Simulation summary

When a Zn atom (bonded to 4 O; 3.34 Å from the defect) at an O vacancy with one H 2.5 Å away (charge -1; as H on metal; the missing O was bonded to 1 Ga and 2 Zn; the metals nearest to the vacant site are Ga at 1.6 Å, Zn at 1.7 Å, Zn at 2.2 Å, Ga at 2.9 Å and Ga at 3.3 Å) in non-crystalline Ga-Zn oxide of metal composition Ga:Zn = 1:1 is calculated with LAK on r2SCAN geometries (remark: such values missed their lab check; a learned potential made the glass; metals trap two of the electrons), the quadrupole coupling C_Q of ⁶⁷Zn is 21.4 MHz. We ran LAK on r2SCAN geometries on a Zn atom (bonded to 4 O at 1.94 to 2.02 Å) in non-crystalline In-Zn oxide of metal composition In:Zn = 1:2 (pristine structure from quench run 7) (remark: such values missed their lab check; a learned potential made the glass) and found that its quadrupole coupling C_Q of ⁶⁷Zn is 24.5 MHz. We ran r2SCAN on a Zn atom (neighbours O at 1.90, 1.94 and 2.07 Å; H at 1.74 Å; nearest metal Ga at 3.18 Å; 1.74 Å from the defect) at an O vacancy holding one H (charge +1; as H on metal; the missing O was bonded to 1 In, 1 Ga and 1 Zn; nearest metals Zn at 1.8 Å, In at 2.0 Å, Ga at 2.5 Å, Ga at 3.3 Å and In at 3.7 Å) in amorphous InGaZnO4 cooled from the melt at 3 K/ps (remark: such values missed their lab check; a learned potential made the glass; the sign means little, as η is near 1) and found that its quadrupole coupling C_Q of ⁶⁷Zn is -20.2 MHz and its field-gradient asymmetry η is 0.87. We ran HSE06 on r2SCAN geometries on a Zn atom (bonded to 5 O; to 4 O without the defect; 2.45 Å from the defect) at interstitial H (charge -1; as a hydroxyl; nearest metals Zn at 2.5 Å, Ga at 2.5 Å, Zn at 2.5 Å, Ga at 2.7 Å and Zn at 3.0 Å) in non-crystalline In–Ga–Zn oxide with [In]:[Ga]:[Zn] = 1:3:6 (remark: such values missed their lab check; a learned potential made the glass; metals trap two of the electrons, and in HSE06 such forms are almost never as stable as charge +1; includes a lasting rearrangement of the glass) and found that its quadrupole coupling C_Q of ⁶⁷Zn is 21.6 MHz. We ran HSE06 on r2SCAN geometries on a Zn atom (bonded to 4 O; 3.48 Å from the defect) at interstitial H (charge -1; as a hydroxyl; nearest metals In at 2.7 Å, Zn at 2.7 Å, Ga at 2.8 Å, Zn at 2.8 Å and Zn at 3.3 Å) in non-crystalline In–Ga–Zn oxide with [In]:[Ga]:[Zn] = 5:1:6 (remark: such values missed their lab check; a learned potential made the glass; it may ionize in a larger cell; metals trap two of the electrons, and in HSE06 such forms are almost never as stable as charge +1) and found that its quadrupole coupling C_Q of ⁶⁷Zn is 19.3 MHz. When a Zn atom (bonded to 4 O; 3.27 Å from the defect) at an O vacancy (charge 0; the missing O was bonded to 3 In; nearest metals In at 1.4 Å, In at 2.1 Å, In at 2.2 Å, Ga at 3.1 Å and Zn at 3.3 Å) in non-crystalline In–Ga–Zn oxide with [In]:[Ga]:[Zn] = 2:3:1 is calculated with r2SCAN (remark: such values missed their lab check; a learned potential made the glass), the quadrupole coupling C_Q of ⁶⁷Zn is 26.1 MHz and the field-gradient asymmetry η is 0.68. When a Zn atom (bonded to 4 O at 1.91 to 2.01 Å) in non-crystalline In–Ga–Zn oxide with [In]:[Ga]:[Zn] = 1:1:2 (pristine structure from quench run 8) is calculated with LAK on r2SCAN geometries (remark: such values missed their lab check; a learned potential made the glass), the quadrupole coupling C_Q of ⁶⁷Zn is 44.0 MHz. We ran r2SCAN on a Zn atom (bonded to 4 O; 3.50 Å from the defect) at interstitial H (charge -1; as H on metal; nearest metals Zn at 1.7 Å, Zn at 1.7 Å, Zn at 2.6 Å, Ga at 2.7 Å and Zn at 2.7 Å) in amorphous Ga-Zn oxide (Ga:Zn = 1:2) (remark: such values missed their lab check; a learned potential made the glass; usually not the lowest form at this charge) and found that its quadrupole coupling C_Q of ⁶⁷Zn is -36.9 MHz and its field-gradient asymmetry η is 0.71. When a Zn atom (bonded to 4 O; 2.19 Å from the defect) at an O vacancy holding two H (charge +2; as one H on metal and a hydroxyl; the missing O was bonded to 2 In and 2 Zn; nearest metals Zn at 2.2 Å, In at 2.2 Å, Zn at 2.3 Å, In at 2.6 Å and In at 2.9 Å) in non-crystalline In-Zn oxide of metal composition In:Zn = 2:1 is calculated with LAK on r2SCAN geometries (remark: such values missed their lab check; a learned potential made the glass; includes a lasting rearrangement of the glass), the quadrupole coupling C_Q of ⁶⁷Zn is 22.7 MHz. When a Zn atom (bonded to 4 O at 1.89 to 2.20 Å) in non-crystalline In–Ga–Zn oxide with [In]:[Ga]:[Zn] = 2:1:3 (pristine structure from quench run 4) is calculated with LAK on r2SCAN geometries (remark: such values missed their lab check; a learned potential made the glass), the quadrupole coupling C_Q of ⁶⁷Zn is 29.2 MHz. We ran LAK on r2SCAN geometries on a Zn atom (bonded to 4 O and 1 H; to 4 O without the defect; 1.93 Å from the defect) at an O vacancy holding one H (charge -1; as H on metal; the missing O was bonded to 1 In, 1 Ga and 1 Zn; nearest metals Ga at 1.8 Å, Zn at 1.9 Å, Zn at 2.5 Å, In at 2.7 Å and Ga at 3.6 Å) in non-crystalline In–Ga–Zn oxide with [In]:[Ga]:[Zn] = 2:1:2 (remark: such values missed their lab check; a learned potential made the glass; it may ionize in a larger cell; metals trap two of the electrons, and in HSE06 such forms are almost never as stable as charge +1) and found that its quadrupole coupling C_Q of ⁶⁷Zn is 17.5 MHz. When a Zn atom (bonded to 4 O; 3.88 Å from the defect) at an O vacancy (charge 0; the missing O was bonded to 1 Ga and 3 Zn; nearest metals Ga at 1.4 Å, Zn at 1.7 Å, Zn at 2.0 Å, Zn at 2.3 Å and Zn at 3.4 Å) in non-crystalline Ga-Zn oxide of metal composition Ga:Zn = 1:5 is calculated with r2SCAN (remark: such values missed their lab check; a learned potential made the glass), the quadrupole coupling C_Q of ⁶⁷Zn is -18.3 MHz and the field-gradient asymmetry η is 0.54. We ran LAK on r2SCAN geometries on a Zn atom (bonded to 4 O at 1.89 to 2.10 Å) in non-crystalline In-Zn oxide of metal composition In:Zn = 1:3 (pristine structure from quench run 6) (remark: such values missed their lab check; a learned potential made the glass) and found that its quadrupole coupling C_Q of ⁶⁷Zn is -28.0 MHz. We ran HSE06 on r2SCAN geometries on a Zn atom (bonded to 4 O; 3.26 Å from the defect) at an O vacancy holding two H (charge 0; as two H on metals; the missing O was bonded to 3 Ga; nearest metals Ga at 1.8 Å, Ga at 2.1 Å, Ga at 2.2 Å, Zn at 3.4 Å and Ga at 3.5 Å) in non-crystalline Ga-Zn oxide of metal composition Ga:Zn = 2:1 (remark: such values missed their lab check; a learned potential made the glass) and found that its quadrupole coupling C_Q of ⁶⁷Zn is 14.1 MHz. When a Zn atom (with a share of the trapped electrons; neighbours O at 1.95, 1.95 and 2.03 Å; nearest metal Zn at 2.69 Å; 2.57 Å from the defect) at interstitial H (charge -1; as a hydroxyl; nearest metals Zn at 2.4 Å, Zn at 2.6 Å, Zn at 2.7 Å, Zn at 2.9 Å and Zn at 3.0 Å) in non-crystalline In-Zn oxide of metal composition In:Zn = 1:5 is calculated with r2SCAN (remark: such values missed their lab check; a learned potential made the glass; it may ionize in a larger cell; metals trap two of the electrons, and in HSE06 such forms are almost never as stable as charge +1), the quadrupole coupling C_Q of ⁶⁷Zn is 23.1 MHz and the field-gradient asymmetry η is 0.78. We ran HSE06 on r2SCAN geometries on a Zn atom (bonded to 4 O; 3.55 Å from the defect) at interstitial H (charge +1; as a hydroxyl; nearest metals Zn at 2.4 Å, Ga at 2.4 Å, In at 2.6 Å, In at 2.6 Å and In at 2.7 Å) in amorphous In-Ga-Zn oxide (In:Ga:Zn = 1:2:1) (remark: such values missed their lab check; a learned potential made the glass) and found that its quadrupole coupling C_Q of ⁶⁷Zn is 16.6 MHz.